## rutile stannic oxide [P4₂/mnm, No. 136], substitutional Ni on the Sn site, charge -2, spin 1, about D2h symmetry, nucleus: Sn with 6 O at 2.01 to 2.10 Å, 3.14 Å from the atom with the most spin, mean of 2 alike
HSE06 hybrid DFT results
remark: the isotropic part lacks core polarization
a_iso(¹¹⁹Sn): 31.7 MHz
A_dip(¹¹⁹Sn) (A∥ = A_iso + 2A_dip): 1.07 MHz